Calculated properties

reaction Ir(MeCp)(cod)* → Ir(cod)* + (MeCp)* on Ir(111) precovered with 1.2 (MeCp) per nm², 1.61 nm² cell, cod: 1,5-cyclooctadiene
functional: r²SCAN+rVV10//rev-vdW-DF2
remark: the same calculation in rev-vdW-DF2 missed its lab check on clean surfaces' barriers; the path may rise further; only an estimate, as no saddle converged
activation energy (Ea) relative to the adsorbed reactant state: 1.31 eV

reaction cyclo[CCHCHCHCH]* → CHCHCHCHC* on Al/Cu-terminated η2-CuAl(001) (axes b < c < a)
functional: rev-vdW-DF2
remark: this method missed its lab check
activation energy (Ea) relative to the adsorbed reactant state: 2.42 eV

reaction Ta((CH3)3CN)(N(CH3)2)(NH3)* → Ta((CH3)3CN)(N(CH3)2)(NH2)* + H* on N-terminated ε-TaN(10-11)
functional: RPBE//rev-vdW-DF2
activation energy (Ea) relative to the adsorbed reactant state: 0.57 eV

the reaction Co(iPr-amd)2* → Co(CH3CH(CH3)NC(CH2)NCH(CH3)CH3)(iPr-amd)* + H* on Si-terminated CoSi2(111) precovered with 4.0 I per nm², 1.49 nm² cell, iPr-amd: N,N'-diisopropylacetamidinate
functional: r²SCAN+rVV10//rev-vdW-DF2
remark: the same calculation in rev-vdW-DF2 missed its lab check on clean surfaces' barriers; may be bound too weakly, as this method favours another spin
activation energy (Ea) relative to the adsorbed reactant state: 1.85 eV

dissociation of Al(CH₃CH(CH₂)CH₃)3Cl* into Al(CH₃CH(CH₂)CH₃)3* and Cl* on Al/Ir-terminated IrAl(110)
functional: r²SCAN+rVV10//rev-vdW-DF2
remark: the same calculation in rev-vdW-DF2 missed its lab check; a bond is so stretched that an adsorbate may be little more than its pieces; the saddle has no imaginary mode on a rigid slab; the barrier may be too low, as DFT didn't follow the whole path
activation energy (Ea) relative to the adsorbed reactant state: 0.59 eV

reaction Sc(cyclo[CCHCHCHCH])* → Sc* + cyclo[CCHCHCHCH]* on Sc/Si-terminated ScSi(010) (axes c < a < b)
functional: RPBE//rev-vdW-DF2
remark: the saddle has no imaginary mode on a rigid slab; DFT didn't follow the whole path
activation energy (Ea) relative to the adsorbed reactant state: 1.77 eV

reaction MoH2Cp2* → MoHCp2* + H* on Mo(321)
functional: rev-vdW-DF2
remark: this method missed its lab check; an adsorbate's ring lies on the surface, and has nearly left its metal; the barrier may be too low, as DFT didn't follow the whole path; it probably has a faster way to split
activation energy (Ea) relative to the adsorbed reactant state: 0.08 eV

elementary step SiHCl₃* → SiCl₃* + H* on the Co/Si-terminated CoSi(100) surface precovered by 1.3 iPr-amd nm⁻², 1.56 nm² cell, iPr-amd: N,N'-diisopropylacetamidinate
functional: r²SCAN+rVV10//rev-vdW-DF2
remark: the same calculation in rev-vdW-DF2 missed its lab check on clean surfaces' barriers; the slab's lower magnetic state isn't used
activation energy (Ea) relative to the adsorbed reactant state: 0.48 eV

Al(hfac)(CH₃)* -> Al(CH₃)* + hfac* on Rh(100), hfac: hexafluoroacetylacetonate
functional: r²SCAN+rVV10//rev-vdW-DF2
remark: the same calculation in rev-vdW-DF2 missed its lab check
activation energy (Ea) relative to the adsorbed reactant state: 1.21 eV

SiHI₂(ads) → SiI₂(ads) + H(ads) on Si-terminated Mo₅Si₃(110)
functional: optB88-vdW//rev-vdW-DF2
remark: the same calculation in rev-vdW-DF2 missed its lab check
activation energy (Ea) relative to the adsorbed reactant state: 0.65 eV

cod release from surface-bound Pt(CH₃)(cod) on Pt(111), with both fragments remaining adsorbed, cod: 1,5-cyclooctadiene
functional: rev-vdW-DF2
remark: this method missed its lab check
activation energy (Ea) relative to the adsorbed reactant state: 0.68 eV

the reaction Ru(acac)2(CO)2* → Ru(acac)2(CO)* + CO* on Ru(10-15) precovered with 10.6 B per nm², 1.69 nm² cell, acac: acetylacetonate
functional: r²SCAN+rVV10//rev-vdW-DF2
remark: the same calculation in rev-vdW-DF2 missed its lab check on clean surfaces' barriers; the surface itself rearranges; the search may have missed a lower arrangement of the layer; DFT didn't follow the whole path
activation energy (Ea) relative to the adsorbed reactant state: 0.75 eV
ETS − E(gas-phase reactant): -2.58 eV